| Formula | System | Method | Surface distortion energy [eV] | ΔE_def of the adsorbate [eV] | Interaction energy (E_int) of the distorted fragments, adsorbate and surface [eV] | non-local dispersion part of the adsorption energy [eV] |
|---|---|---|---|---|---|---|
| ZrCp(NMe2)3 adsorbed on α-cristobalite SiO2(101) with 4.9 Si-CH3 per nm² | coverage 0.61 per nm², intact | r²SCAN+rVV10 | 0.04 | 0.01 | -0.66 | -0.50 |